B3LYP-D4/C-PCM gives the fourth transition state in the aqueous cleavage of the Si-N bond of Si(NH2)3-NHSiF3 (a cluster model of silicon nitride) by HF with H3O⁺ (3 further explicit waters, etchant at 1 mol/L, its parts already together, associative path; at this point: 4 H transfers) a Si-N distance (bond to the leaving group) of 1.826 Å and a magnitude of the imaginary frequency of 571 cm-1.
HSE06 on r2SCAN geometries predicts that an In atom (with a share of the trapped electrons; neighbours O at 2.18, 2.24, 2.29 and 2.33 Å; nearest metal In at 3.00 Å; 2.67 Å from the defect) at an O vacancy holding one H (charge -1; as H on metal; the missing O was bonded to 3 In and 1 Ga; nearest metals In at 2.1 Å, In at 2.2 Å, Ga at 2.5 Å, In at 2.7 Å and In at 3.6 Å) in amorphous indium-gallium oxide (3:1 In:Ga) (remark: such values missed their lab check, which had only other elements; a learned potential made the glass; it may ionize in a larger cell; metals trap two of the electrons, and in HSE06 such forms are almost never as stable as charge +1; the sign means little, as η is near 1) has a quadrupole coupling C_Q of ¹¹⁵In of -156 MHz and a field-gradient asymmetry η of 0.95.
r2SCAN+rVV10//rev-vdW-DF2 predicts that the elementary step SiH$_{3}$CH$_{3}$* → SiH$_{2}$CH$_{3}$* + H* on CoSi(100) (Co/Si termination, Si precoverage 13.7 nm⁻²) (cell cross-section 1.17 nm^2) (remark: the same calculation in rev-vdW-DF2 missed its lab check on clean surfaces' barriers; the slab's lower magnetic state isn't used; it binds differently on the clean surface) has an energy of the transition state less that on the clean surface, both relative to the gas of 1.51 eV.
RPBE//r2SCAN+rVV10 predicts that the etch step (*O)SiF3 + FNO(g) → *ONO + SiF4(g) (FNO breaking the last Si-O back bond; once the site has reacted with 1 HF) on hydroxylated α-quartz SiO$_{2}$(0001) (9.7 geminal silanols/nm²) (supercell cross-section 1.44 nm²) (remark: not checked against measurements; a better way to the gas may need less) has a desorption energy of the gaseous product of -0.12 eV.
r2SCAN ΔSCF on r2SCAN+rVV10 geometries predicts that an F atom (in F2N; bonded to N; one of 2 alike) of reacted NF3 (split into F2N (on Pd) and F (on Pd)) on clean Pd(111) (at a coverage of 0.95/nm²) (remark: its lab check passed, but had no case like this; other products may be lower) has a core-level F 1s binding energy (from the Fermi level, calibrated to one measured line) of 684.79 eV.
PBEsol on r2SCAN geometries predicts that V on Si's site in IrSi [Pnma] (rich limits set by the pure elements or spontaneous vacancies, ignoring other compounds) (remark: not checked against measurements) has a solution energy (Ir-rich, V from bulk V) of 0.16 eV and a solution energy (Si-rich, V from bulk V) of 1.61 eV.
binary-encounter-Bethe (BEB) theory on G0W0 levels//ωB97X-D3(BJ) predicts that gaseous GeCl2(CO) (name: carbonyldichlorogermanium) (remark: not checked against measurements) has a total electron-impact ionization cross section at 100 eV of 12.8 Å², a total electron-impact ionization cross section at 200 eV of 9.92 Å², a total electron-impact ionization cross section at 500 eV of 5.71 Å² and a total electron-impact ionization cross section at 1000 eV of 3.43 Å².
optB86b-vdW on r2SCAN geometries predicts that Ni migration by the vacancy mechanism in NbSi2 [P6222] (on Si's site, paired with a vacancy of Si) (remark: not checked against measurements) has a solute-vacancy binding energy (positive if they attract) of -0.08 eV.
r2SCAN-D4//ωB97X-D3(BJ) gives the gas-phase ligand exchange Cu(dmap)2 + SiH3N(CH3)2 → Cu(N(CH3)2)(dmap) + SiH3OCH(CH2N(CH3)2)(CH3) (dmap: 1-dimethylamino-2-propoxide) (remark: not checked against measurements) a reaction enthalpy at 298 K of 42.2 kJ/mol.
rev-vdW-DF2 gives solid Cr(C13H19)2 (C13H19 has SMILES C=C(C)[CH-]C1=CCC2CC1C2(C)C) (molecular solid, SG P212121, 8 f.u./primitive cell) (remark: this method missed its lab check on differences between like compounds; this functional's sublimation energies depend on the pseudopotentials) a static sublimation energy (no vibrations) of 134.4 kJ/mol, a sublimation enthalpy at 298 K (estimated as the static energy minus 2RT) of 129.4 kJ/mol, an energy to separate the crystal into unrelaxed molecules of 138.1 kJ/mol and an energy change of a free molecule on relaxing from its shape in the crystal of -3.7 kJ/mol.
DFT (PBEsol) predicts that wurtzite ZnO with scandium substituted on 12.5% of cation sites and a compensating cation-vacancy concentration of 6.25% of cation sites (zero stress, single Zn$_{39}$Sc$_{6}$O$_{48}$ SQS, homogeneous polarization switching via the nonpolar h-BN-like phase) has a spontaneous polarization (half the charge switched along c) of 69.6 μC/cm².
B3LYP-D4/C-PCM gives the H$_{2}$O$_{2}$-driven aqueous oxidation of the Si-C bond of the cluster SiF$_{3}$-CH$_{2}$SiH$_{3}$, modelling SiC or SiCO (stepwise oxidation mechanism, 3 additional explicit waters, etchant concentration 1 mol/L) (remark: this method missed its lab check) a Gibbs energy rise at 25 °C (between the two points that set ωB97M-V's barrier) of 113.6 kJ/mol.
DFT (r2SCAN) predicts that a Ge dangling bond (backed by two Ge and one O) near the interface of HfO2 on Ge(001) (0.4 Å into the Ge from interface 2, the lower (001) face of Ge against HfO2, total charge -1, reaction: Ge-H + H in a bond of the channel → bare Ge + H2) (remark: one path at one site in one model; the bonds that change differ from those named; may include a change elsewhere in the stack; an end point may not be fully relaxed; the path dips below its start; the reactants have a lower arrangement; the products have a lower arrangement; only H's modes are counted; not checked against measurements) has a zero-point correction to the forward barrier (with hydrogen) of -0.104 eV, a zero-point correction to the forward barrier (with deuterium) of -0.073 eV, a zero-point correction to the reverse barrier (with hydrogen) of -0.101 eV, a zero-point correction to the reverse barrier (with deuterium) of -0.071 eV, a zero-point correction to the reaction energy (with hydrogen) of -0.003 eV and a zero-point correction to the reaction energy (with deuterium) of -0.002 eV.
optB86b-vdW on r2SCAN geometries gives Be migration by the vacancy mechanism in MoN [Pnma] (on Mo's site, paired with a vacancy of Mo, axes b < c < a) (remark: not checked against measurements; the perfect host can distort, which makes this less sure; a structure wasn't relaxed in its final electronic state) a solute-vacancy binding energy (positive if they attract) of 1.10 eV.
harmonic transition-state theory on optB88-vdW//rev-vdW-DF2 gives the elementary step *CH$_{3}$N → *CH$_{2}$N + *H over Sc/Si-terminated ScSi(010) (lattice parameters ordered c < a < b) (remark: the same calculation in rev-vdW-DF2 missed its lab check on barriers) a log10 of the forward rate constant in s⁻¹ (200 °C) of 7.2, a log10 of the forward rate constant in s⁻¹ (300 °C) of 8.3, a log10 of the forward rate constant in s⁻¹ (400 °C) of 9.0 and a log10 of the backward rate constant in s⁻¹ (300 °C, per site at unit coverages) of 6.0.
r2SCAN+rVV10 gives a shorted capacitor of wurtzite ZnO (0001) between Re(0001) electrodes (8 cation planes thick, hcp Re strained to fit the film, single domain, planes counted from the interface that the polarization points away from) (remark: not checked against measurements; an interface reacted) an out-of-plane polar cation-anion offset in cation plane 7 of 0.64 Å and an out-of-plane polar cation-anion offset in cation plane 8 of 0.70 Å.
DFT (r2SCAN) predicts that a Zn atom (bonded to 4 O; 4.00 Å from the defect) at an O vacancy (charge +2; the missing O was bonded to 2 Ga and 1 Zn; nearest metals Ga at 1.9 Å, Zn at 2.6 Å, Ga at 2.6 Å, Ga at 3.3 Å and Zn at 3.4 Å) in amorphous In-Ga-Zn oxide (In:Ga:Zn = 1:3:2) (remark: such values missed their lab check; a learned potential made the glass) has a quadrupole coupling C_Q of ⁶⁷Zn of 27.5 MHz and a field-gradient asymmetry η of 0.70.
harmonic transition-state theory on rev-vdW-DF2 predicts that the Langmuir–Hinshelwood step Co(tmeda)Cl$_{2}$* + SiH$_{3}$* → Co(tmeda)Cl* + SiH$_{3}$Cl* on Si-terminated CoSi$_{2}$(111) (tmeda: tetramethylethylenediamine) (remark: this method missed its lab check on barriers; only an estimate, as no saddle converged) has a log10 of the forward rate constant in s⁻¹ (200 °C, per site at unit coverages) of 7.7, a log10 of the forward rate constant in s⁻¹ (300 °C, per site at unit coverages) of 8.4 and a log10 of the forward rate constant in s⁻¹ (400 °C, per site at unit coverages) of 8.9.
rev-vdW-DF2 gives the band of the wag of H bonded to B and Ru (the higher in wavenumber of 2 such; one mode per cell) at the reacting site after the step BH3 → BH2* + H* on clean Ru(0001) (supercell cross-section 1.0 nm²) (remark: not checked against measurements; the product may have lower forms) an infrared intensity (per cell, field normal to the surface) of 0.1 km/mol.
PBE0-D3(BJ)/SMD//B3LYP-D4 gives the aqueous cleavage of the Si-O bond of Si(C(CH3)3)(CH3)2-OSiH3 (a cluster model of a silylated oxide or low-k film) by HF (explicit solvation by 3 extra waters, 1 molar etchant, direct channel, not via an adduct) (remark: this method missed its lab check; the change with temperature is unreliable) a log10 of the Eyring rate per bond in s⁻¹ (80 °C, 1 mol/L of etchant) of -7.1.
DFT (PBEsol) gives the band of the Zr-O stretch of O bonded to two Hf and Zr (mixed with the skeletal bend at Hf bonded to Cl and six O; one mode per cell) at the reacting site after the step O-H* + ZrCl4 → O-ZrCl3* + HCl on hydroxylated monoclinic HfO2(-111), with 2.3 terminal OH and 2.3 bridging OH per nm² (1.3 nm² cell) (remark: such values missed their lab check in r2SCAN+rVV10; the product may have lower forms) a harmonic wavenumber of 642 cm-1.
hybrid DFT (HSE06) gives substitutional Tc on the Ge site in argutite (germania) (charge +2, spin 1/2, about D2h symmetry, nucleus: O with 3 Ge at 1.89 to 1.90 Å, 3.44 Å from the atom with the most spin, mean of 4 alike) a principal ¹⁷O hyperfine value (smallest in size) of -3.40 MHz, a principal ¹⁷O hyperfine value (middle in size) of -3.79 MHz, a principal ¹⁷O hyperfine value (largest in size) of -8.89 MHz and a core-polarization part of the isotropic ¹⁷O hyperfine coupling of 1.18 MHz.
rev-vdW-DF2 with spin-orbit coupling gives a bilayer of GaSe-type GaInTe2 (Te-In-Ga-Te from the bottom) on GaSe-type GaInTe2 (Te-Ga-In-Te from the bottom) in AbbA CbbC stacking (sites lettered from the bottom, anions in capitals) (remark: not checked against measurements) a calculated band gap of 0.7 eV.
DD-PBE0 on HSE06 geometries predicts that Li on Mg's site next to Li on Mg's site in MgO [Fm-3m] (charge -1, spin 1/2, about C2v symmetry, nucleus: Mg with 6 O at 2.04 to 2.13 Å, 2.1 Å from the atom with the most spin, mean of 2 alike) (remark: HSE06, which gave the structure, may spread the hole too far) has a net spin on the atom (in its Voronoi cell) of 0.001 electrons.